{"compound": "InAl5Sb6", "space_group": "Pm", "method": "r²SCAN", "unit-cell edge length a [Å]": 7.635, "lattice parameter b [Å]": 4.418, "unit-cell edge length c [Å]": 10.79}
{"compound": "Na2LaBiTe4", "space_group": "P2/m", "system": "neutral La-on-Na antisite (site 2 of 2), 32-atom cell", "method": "r²SCAN", "average outward displacement of the defect's nearest neighbors [Å]": -0.019, "largest displacement magnitude among host-lattice atoms [Å]": 0.119}
{"compound": "Sn2Si4CGe5", "space_group": "R3", "method": "MACE-MPA-0 (machine-learned potential)", "elastic tensor component C44 [GPa]": 22.46, "ν_VRH": 0.299, "Vickers hardness predicted by an empirical model [GPa]": 3.774}
{"compound": "Zn2TiO4 (dizinc titanate)", "space_group": "Fd-3m", "system": "neutral titanium-on-zinc antisite, 28-atom supercell, elemental reference states", "method": "r²SCAN", "defect formation energy [eV]": -1.74}